DFT results

β-Si3N4 (P63/m), B on Si's site next to C on Si's site, charge 0, spin 1/2, about C1 symmetry, nucleus: N with 3 Si at 1.74 to 1.75 Å, 2.76 Å from the atom with the most spin by HSE06 -> isotropic ¹⁴N hyperfine coupling a 6.54 MHz, axial ¹⁴N hyperfine coupling b (A∥ = a + 2b) 3.93 MHz, quadrupole coupling eQVzz/h of ¹⁴N -1.93 MHz, field-gradient asymmetry η 0.19, net spin on the atom (in its Voronoi cell) 0.067 electrons, net s spin on the atom (in its PAW sphere) 0.003 electrons